Calculated properties

crystal, space group, case, theory, remark, result, experimental value
Mn7Fe, Im-3m, -, DFT-r2SCAN, -, area-weighted mean surface energy from the Wulff construction 1.717 J/m^2; largest {hkl} Wulff area fraction 56 %; Wulff shape flatness 1; particle elongation (Gibbs–Wulff construction) 1; sphericity of the Wulff shape 0.96; formation energy at a particle size of 5 nm 0.236 eV/atom, -
MgAgSb, I-4c2, -, r2SCANh, -, calculated minimum direct band gap 0.95 eV; ρ 6.29 g/cm3; energy above the lowest-energy combination of other phases 12 meV per atom, -
V7Ba8O22, No. 12, -, r2SCAN+U+rVV10, -, bulk modulus 101 GPa, -
VInCl3, No. 148, -, r2SCAN+rVV10, -, maximum local magnetic moment 2.41 μB; net magnetization 0.00 T; FM stabilisation energy against the most favourable competing order -25 meV per magnetic atom, -
GaGd, No. 63, -, DFT-r2SCAN, -, net spin moment 3.8 μB/atom, -
Ti18Si36N, No. 38, nonmagnetic calculation, DFT-r2SCAN, -, mean atomic volume 14 Å^3/atom, -
LaTe3, No. 63, -, vdW-DF-cx, -, enthalpy of formation -1.1 eV/atom, -
monoclinic CoGe, No. 12, Ne(i) defect, DFT-r2SCAN, "with one Co atom pushed out of its site, with the framework broken", binding energy of a single interstitial Ne atom -3.78 eV, -
PtSc2Si, No. 38, -, DFT-r2SCAN, -, enthalpy of formation -1.1 eV/atom, -
CoZnF6, No. 148, -, DFT-HSE06, -, enthalpy of formation -2.0 eV/atom, -
Li3GdS3, P-31m, -, DFT-r2SCAN, -, ρ 3.34 g/cm3; energy above the lowest-energy combination of other phases 35 meV per atom; crystal binding energy relative to isolated atoms 4.31 eV/atom, -
Si2Te3, No. 162, -, r2SCAN+D4, -, mean atomic volume 28 Å^3/atom, -
ZnCu6Ge, No. 187, (20-21) surface plane, DFT-r2SCAN, -, specific surface energy 1.3 J/m^2, -
SnHgAg2Te2Se2, No. 5, -, "the study of doping limits (r2SCAN+rVV10, against HSE06's band edges)", -, CBM energy minus n-type Fermi-level pinning energy -0.15 eV; p-type doping limit relative to the valence band maximum 0.23 eV, -
Cu2ZnSnSe2S2, Fmm2, interstitial P, "r2SCAN, against HSE06's band edges", -, "donor depth below Ec 0.30 eV; EA − EV 0.75 eV; deepest defect energy level (above the VBM or below the CBM, whichever is closer) 0.30 eV", -
Ni3Fe4, No. 2, (01-1) surface plane, r2SCAN+rVV10, -, specific surface energy 2.8 J/m^2, -
zircon VLuO4, -, "(100) surface plane, on: anion", DFT-r2SCAN, -, H adsorption energy at an anion site 0.19 eV, -
Al2CS, P-3m1, -, DFT-HSE06, -, net spin moment 0.0 μB/atom, -
Ba3MgTa2O9, P-3m1, (01-12) surface, DFT-r2SCAN, may be polar, specific surface energy 1.6 J/m^2, -
Ag3Na2RbP2, No. 166, -, DD-RSH-CAM with spin-orbit coupling, -, calculated E_gap 1.4 eV, -
Ba2NiWO6, Fm-3m, "ion: O, by: vacancy, directions: 3", "r2SCAN (on a learned potential's structures, which DFT didn't relax again where its forces were small, with any size correction from that potential's own relaxations)", -, "Em (O vacancy, 3D) 1.67 eV", -
La3TeS2, P-3m1, -, DFT-PBEsol, -, net spin moment 0.0 μB/atom, -
V5C2, No. 15, -, DFT-r2SCAN, -, mean atomic volume 11 Å^3/atom, -
AlGeO3, P-31m, -, DFT-r2SCAN, with most of the surface rearranged, particle elongation (Gibbs–Wulff construction) 1; Wulff shape flatness 1.025; largest {hkl} Wulff area fraction 37 %; area-weighted mean surface energy from the Wulff construction 1.49 J/m^2; formation energy at a particle size of 5 nm -2.328 eV/atom; sphericity of the Wulff shape 0.97, -
Tb4ZnSe3, I4/mmm, -, DFT-r2SCAN, -, G 45 GPa; E 114 GPa, -
magnesite (MgCO3), No. 167, -, "the study of doping limits (r2SCAN+rVV10, against HSE06's band edges)", -, CBM energy minus n-type Fermi-level pinning energy 1.79 eV; p-type doping limit relative to the valence band maximum 0.28 eV, -
PdSrSi, No. 198, V(Pd)× defect, DFT-r2SCAN, -, change in net spin moment caused by a single vacancy 0.00 μB, -
Ti2Cu3, P4/nmm, (100) surface, DFT-r2SCAN, -, work function φ 3.9 eV, -
MoRh6Sn, P4/mmm, (113) surface, DFT-r2SCAN, -, work function φ 4.7 eV, -
TaAlO4, No. 12, -, DFT-r2SCAN, -, ρ 6.41 g/cm3; energy above the lowest-energy combination of other phases 7 meV per atom; crystal binding energy relative to isolated atoms 7.02 eV/atom, "TaAlO4 (alumotantite, Pbcn): density 7.47 g/cm³"
Tm3Pd8Sb4, Fm-3m, -, DFT-r2SCAN, −1.69 eV on another face, DFT-r2SCAN CO adsorption energy -1.21 eV, -
W23CoN48, No. 5, -, DFT-r2SCAN, the magnetic order is undecided, net spin moment 0.0 μB/atom, -